Relaxed structures from a DFT study of B on C's site next to O on C's site in SiC (F-43m); 3C polytype

They can include metastable forms, forms that only their symmetry keeps from distorting, and reference structures, such as a clean host or a free molecule. Many lattices were held, and may come from another functional. Learned potentials proposed many of the starting structures, and made any amorphous part.

A supercell with the defect (1 B, 43 C, 1 O and 45 Si atoms, charge +1), relaxed in r2SCAN:
90
Lattice="6.535 6.535 -4.3567 -6.535 4.3567 -6.535 -6.535 4.3567 6.535" pbc="T T T"
C -1.104 9.794 -9.788
Si -2.229 10.83 -8.753
C -1.087 7.623 -7.622
C -3.26 9.81 -7.617
C 1.074 9.796 -7.608
Si 0 6.534 -6.528
Si -4.342 6.561 -6.548
Si -2.167 8.708 -6.534
Si 2.18 8.704 -6.522
Si 0.043 10.835 -6.481
Si -4.367 10.896 -6.538
C -1.091 5.44 -5.45
C -5.452 14.134 -5.467
B -5.455 5.417 -5.437
C -3.245 7.647 -5.446
C 1.094 7.622 -5.433
C -5.441 9.81 -5.446
C -1.089 9.815 -5.448
C -3.264 11.973 -5.446
Si -6.403 6.694 -4.489
Si -2.179 6.533 -4.358
Si 2.18 6.526 -4.358
Si -4.335 8.735 -4.366
Si -6.537 10.9 -4.36
Si -4.325 4.343 -4.332
Si 0.007 8.706 -4.347
Si -2.174 10.895 -4.34
Si -4.365 13.081 -4.348
C -1.084 3.265 -3.266
C 1.091 5.45 -3.275
C -1.091 7.627 -3.271
C -7.625 9.812 -3.272
C -3.267 9.81 -3.262
C 1.095 9.8 -3.267
C -5.45 11.984 -3.269
O -7.726 5.372 -3.16
C -3.242 5.444 -3.245
C 3.294 7.632 -3.247
C -5.449 7.655 -3.246
Si -2.165 4.356 -2.171
Si 2.171 4.356 -2.194
Si -4.343 6.535 -2.19
Si -0.001 6.534 -2.186
Si -6.54 8.738 -2.176
Si -2.179 8.712 -2.177
Si 2.173 8.709 -2.176
Si -8.714 10.894 -2.18
Si -4.364 10.897 -2.177
Si 0.003 10.885 -2.172
Si -6.538 13.063 -2.175
Si -8.769 6.566 -2.121
C -1.111 1.086 -1.115
C -3.266 3.266 -1.085
C 1.093 3.29 -1.107
C -5.464 5.456 -1.113
C -1.086 5.454 -1.085
C -7.618 7.605 -1.109
C -3.274 7.625 -1.091
C 1.088 7.619 -1.098
C -9.79 9.8 -1.102
C -5.452 9.808 -1.084
C -1.094 9.799 -1.093
C -3.28 11.983 -1.095
Si -2.165 2.176 -0.012
Si -4.354 4.351 -0.001
Si 0.013 4.379 -0.019
Si -6.537 6.532 0.009
Si -2.183 6.54 -0.001
Si -8.725 8.713 0.005
Si -4.362 8.713 -0.001
Si -0.004 8.707 -0.009
Si -2.189 10.892 -0.012
C -1.111 3.298 1.092
C -7.615 5.438 1.094
C -3.281 5.452 1.085
C -9.782 7.601 1.095
C -5.451 7.622 1.085
C -1.093 7.627 1.089
C -3.27 9.801 1.087
Si -0.024 10.877 2.146
Si -2.184 4.38 2.178
Si -8.705 6.528 2.183
Si -4.366 6.534 2.18
Si -6.539 8.711 2.177
Si -2.194 8.703 2.176
C -3.247 3.248 3.261
C -5.441 5.436 3.269
C -3.275 7.619 3.265
Si -4.361 4.355 4.369
Si -6.532 6.533 4.358

A supercell with the defect (1 B, 43 C, 1 O and 45 Si atoms, charge +1), relaxed in HSE06:
90
Lattice="6.535 6.535 -4.3567 -6.535 4.3567 -6.535 -6.535 4.3567 6.535" pbc="T T T"
C -1.104 9.794 -9.789
Si -2.227 10.832 -8.752
C -1.087 7.623 -7.622
C -3.26 9.81 -7.616
C 1.074 9.796 -7.609
Si 0 6.534 -6.527
Si -4.341 6.562 -6.549
Si -2.167 8.708 -6.534
Si 2.18 8.704 -6.522
Si 0.042 10.836 -6.483
Si -4.367 10.896 -6.538
C -1.09 5.44 -5.45
C -5.452 14.134 -5.467
B -5.455 5.416 -5.437
C -3.245 7.647 -5.446
C 1.095 7.622 -5.432
C -5.441 9.81 -5.446
C -1.09 9.815 -5.448
C -3.264 11.972 -5.446
Si -6.403 6.696 -4.488
Si -2.179 6.533 -4.358
Si 2.181 6.526 -4.358
Si -4.335 8.734 -4.366
Si -6.537 10.9 -4.36
Si -4.323 4.342 -4.332
Si 0.007 8.707 -4.347
Si -2.175 10.894 -4.34
Si -4.365 13.081 -4.348
C -1.084 3.264 -3.265
C 1.091 5.451 -3.275
C -1.091 7.627 -3.271
C -7.625 9.812 -3.272
C -3.267 9.81 -3.262
C 1.094 9.801 -3.267
C -5.449 11.984 -3.27
O -7.726 5.373 -3.161
C -3.242 5.443 -3.245
C 3.294 7.632 -3.247
C -5.449 7.655 -3.245
Si -2.165 4.356 -2.171
Si 2.171 4.357 -2.194
Si -4.343 6.535 -2.19
Si -0.001 6.534 -2.187
Si -6.54 8.738 -2.175
Si -2.179 8.712 -2.177
Si 2.173 8.71 -2.176
Si -8.714 10.894 -2.18
Si -4.364 10.897 -2.177
Si 0.003 10.885 -2.172
Si -6.537 13.062 -2.176
Si -8.768 6.564 -2.122
C -1.111 1.086 -1.115
C -3.266 3.267 -1.085
C 1.094 3.291 -1.107
C -5.465 5.456 -1.113
C -1.086 5.453 -1.085
C -7.618 7.604 -1.109
C -3.274 7.625 -1.091
C 1.088 7.618 -1.099
C -9.79 9.8 -1.102
C -5.451 9.808 -1.084
C -1.094 9.799 -1.093
C -3.28 11.983 -1.095
Si -2.165 2.176 -0.012
Si -4.355 4.351 -0.002
Si 0.014 4.378 -0.019
Si -6.537 6.533 0.01
Si -2.183 6.54 -0.001
Si -8.725 8.712 0.005
Si -4.361 8.713 -0.001
Si -0.004 8.706 -0.01
Si -2.189 10.892 -0.012
C -1.111 3.298 1.092
C -7.614 5.438 1.094
C -3.282 5.453 1.084
C -9.782 7.6 1.095
C -5.451 7.623 1.086
C -1.093 7.627 1.089
C -3.27 9.801 1.088
Si -0.025 10.876 2.145
Si -2.186 4.381 2.178
Si -8.705 6.527 2.183
Si -4.366 6.534 2.18
Si -6.538 8.711 2.177
Si -2.194 8.703 2.177
C -3.247 3.248 3.26
C -5.441 5.436 3.269
C -3.275 7.62 3.265
Si -4.36 4.355 4.369
Si -6.532 6.533 4.358

A supercell with the defect (1 B, 43 C, 1 O and 45 Si atoms, charge +1), relaxed in PBEsol:
90
Lattice="6.535 6.535 -4.3567 -6.535 4.3567 -6.535 -6.535 4.3567 6.535" pbc="T T T"
C -1.103 9.792 -9.792
Si -2.228 10.831 -8.761
C -1.087 7.623 -7.622
C -3.258 9.812 -7.616
C 1.077 9.794 -7.611
Si 0 6.535 -6.527
Si -4.343 6.561 -6.546
Si -2.167 8.708 -6.534
Si 2.181 8.704 -6.522
Si 0.05 10.835 -6.482
Si -4.368 10.895 -6.538
C -1.09 9.818 -5.451
C -5.451 14.133 -5.469
B -5.456 5.415 -5.436
C -1.09 5.441 -5.45
C -3.246 7.646 -5.446
C 1.094 7.623 -5.433
C -5.441 9.808 -5.445
C -3.263 11.972 -5.449
Si -6.429 6.669 -4.462
Si -2.18 6.533 -4.358
Si 2.181 6.526 -4.358
Si -4.34 8.728 -4.364
Si -6.537 10.899 -4.361
Si -4.321 4.341 -4.333
Si 0.007 8.708 -4.348
Si -2.175 10.894 -4.34
Si -4.364 13.082 -4.349
C -1.083 3.264 -3.265
C 1.091 5.451 -3.275
C -1.091 7.627 -3.272
C -7.625 9.812 -3.272
C -3.268 9.808 -3.263
C 1.094 9.801 -3.267
C -5.448 11.984 -3.271
O -7.705 5.399 -3.183
C -3.241 5.443 -3.245
C 3.292 7.634 -3.25
C -5.452 7.651 -3.242
Si 0.004 2.177 -2.176
Si -2.164 4.356 -2.17
Si 2.172 4.358 -2.193
Si -4.342 6.536 -2.189
Si -0.002 6.533 -2.186
Si -6.54 8.74 -2.174
Si -2.18 8.712 -2.178
Si 2.171 8.71 -2.177
Si -8.715 10.894 -2.18
Si -4.364 10.896 -2.178
Si 0.003 10.885 -2.171
Si -6.537 13.062 -2.177
Si -8.77 6.574 -2.12
C -1.11 1.086 -1.115
C -3.266 3.267 -1.086
C 1.094 3.29 -1.105
C -5.462 5.458 -1.111
C -1.086 5.452 -1.082
C -7.618 7.608 -1.107
C -3.273 7.626 -1.091
C 1.087 7.617 -1.099
C -9.791 9.801 -1.101
C -5.451 9.81 -1.083
C -1.094 9.799 -1.093
C -3.28 11.983 -1.096
Si -2.165 2.177 -0.013
Si -4.354 4.352 -0.002
Si 0.013 4.372 -0.012
Si -6.537 6.533 0.011
Si -2.183 6.54 -0.002
Si -8.725 8.714 0.005
Si -4.361 8.714 -0.001
Si -0.005 8.706 -0.011
Si -2.189 10.892 -0.013
C -1.114 3.294 1.095
C -7.614 5.437 1.094
C -3.282 5.454 1.084
C -9.78 7.599 1.094
C -5.451 7.624 1.086
C -1.093 7.627 1.089
C -3.269 9.802 1.087
Si -0.024 10.874 2.143
Si -2.187 4.382 2.177
Si -8.703 6.527 2.183
Si -4.367 6.535 2.18
Si -6.539 8.711 2.178
Si -2.194 8.702 2.175
C -3.25 3.251 3.259
C -5.441 5.437 3.269
C -3.276 7.62 3.266
Si -4.361 4.356 4.369

A supercell with the defect (1 B, 43 C, 1 O and 45 Si atoms, charge +1), relaxed in RPBE:
90
Lattice="6.535 6.535 -4.3567 -6.535 4.3567 -6.535 -6.535 4.3567 6.535" pbc="T T T"
C -1.102 9.792 -9.792
Si -2.231 10.828 -8.764
C -1.087 7.623 -7.622
C -3.258 9.812 -7.616
C 1.078 9.794 -7.611
Si 0 6.535 -6.527
Si -4.344 6.559 -6.545
Si -2.167 8.708 -6.534
Si 2.182 8.703 -6.522
Si 0.053 10.832 -6.48
Si -4.368 10.895 -6.538
C -1.09 9.817 -5.45
C -5.451 14.134 -5.468
B -5.455 5.415 -5.436
C -1.09 5.441 -5.45
C -3.246 7.646 -5.446
C 1.094 7.623 -5.433
C -5.442 9.808 -5.445
C -3.263 11.972 -5.448
Si -6.427 6.669 -4.465
Si -2.18 6.533 -4.358
Si 2.18 6.527 -4.359
Si -4.34 8.727 -4.364
Si -6.537 10.899 -4.361
Si -4.322 4.342 -4.334
Si 0.007 8.707 -4.348
Si -2.175 10.894 -4.34
Si -4.364 13.082 -4.349
C -1.084 3.264 -3.265
C 1.09 5.451 -3.275
C -1.091 7.627 -3.271
C 3.291 7.634 -3.251
C -7.625 9.812 -3.272
C -3.268 9.808 -3.263
C 1.094 9.801 -3.267
C -5.448 11.984 -3.271
O -7.702 5.401 -3.185
C -3.241 5.443 -3.245
C -5.452 7.651 -3.242
Si 0.004 2.177 -2.176
Si -2.164 4.356 -2.17
Si 2.171 4.357 -2.193
Si -4.342 6.536 -2.19
Si -0.002 6.533 -2.186
Si -6.54 8.739 -2.174
Si -2.18 8.712 -2.178
Si 2.171 8.71 -2.176
Si -8.715 10.894 -2.18
Si -4.364 10.896 -2.178
Si 0.003 10.885 -2.171
Si -6.537 13.062 -2.177
Si -8.772 6.577 -2.118
C -1.11 1.086 -1.115
C -3.266 3.267 -1.086
C 1.094 3.29 -1.105
C -5.461 5.458 -1.11
C -1.086 5.451 -1.083
C -7.617 7.609 -1.106
C -3.273 7.626 -1.091
C 1.087 7.618 -1.099
C -9.791 9.801 -1.101
C -5.451 9.809 -1.083
C -1.094 9.799 -1.093
C -3.279 11.983 -1.096
Si -2.165 2.177 -0.013
Si -4.354 4.351 -0.001
Si 0.013 4.372 -0.013
Si -6.538 6.533 0.011
Si -2.182 6.54 -0.002
Si -8.725 8.714 0.006
Si -4.361 8.714 -0.001
Si -0.005 8.706 -0.01
Si -2.189 10.892 -0.012
C -1.114 3.294 1.095
C -7.614 5.437 1.094
C -3.282 5.454 1.084
C -9.78 7.6 1.094
C -5.451 7.624 1.086
C -1.093 7.627 1.089
C -3.269 9.802 1.087
Si -0.022 10.876 2.145
Si -2.186 4.382 2.178
Si -8.704 6.527 2.183
Si -4.367 6.535 2.18
Si -6.539 8.711 2.178
Si -2.194 8.702 2.175
C -3.251 3.252 3.259
C -5.441 5.437 3.269
C -3.275 7.62 3.266
Si -4.361 4.356 4.37
